Q: What does DFT (r2SCAN) give for Ac1 In1 S2 [P2₁/m]?
A: The static dielectric constant is 27.0.